Simulation summary

At the ωB97M-V/SMD//B3LYP-D4 level, the Ge–Si bond oxidation reaction between Ge(OH)3-SiH3 (cluster representation of SiGe) and the aqueous H2O2/NH3 system (1 mol dm⁻³ preassociated etchant, 3 further water molecules treated explicitly, oxidation in more than one elementary step) (remark: this method missed its lab check; no saddle was found, so a constrained structure stands in for it) shows a relative electronic energy of TS2 (Ge-Si scission, separated reactants as zero) of -43.3 kJ mol⁻¹.